Simulation summary

Task: estimate the DFT (r2SCAN) result for PdAuMg (I4mm, No. 107).
Answer: ρ_calc 11.05 g/cc, mean distance to the closest neighbouring atom 2.732 angstrom, lattice parameter a 3.272 angstrom, lattice constant c 9.203 angstrom and average distance from the Mg site to its 12 nearest neighbors 2.896 angstrom